Calculated properties

[RPBE//r²SCAN+rVV10] clean CoO(100) surface, reaction Co* + HfCl4(g) → [1 Hf in Co's place, with 2 Cl adsorbed]* + CoCl2(g) at a top Co atom (originally bonded to 5 O), surface area of 1.42 nm² per cell (remark: not checked against measurements): reaction energy ΔE of the surface conversion = -0.97 eV
[HSE06-D3(BJ)//r²SCAN+rVV10] clean CaO(100) surface, reaction Ca* + TiF4(g) → [1 Ti in Ca's place, with 2 F adsorbed]* + CaF2(g) at a top Ca atom (originally bonded to 5 O), surface area of 1.37 nm² per cell (remark: not checked against measurements): reaction energy ΔE of the surface conversion = -0.17 eV
[RPBE//r²SCAN+rVV10] amorphous SiO2 with 1.4 free OH per nm², reaction Si* + SnCl4(g) → [1 Sn in Si's place]* + SiCl4(g) at a top Si atom (originally bonded to 4 O), surface area of 1.45 nm² per cell (remark: not checked against measurements; another Si also takes a fifth neighbour, which the equation doesn't show; one patch of a glass that a learned potential made; the site is in a strained three-membered ring; the surface is metastable, as it has a lower form): reaction energy ΔE of the surface conversion = 2.28 eV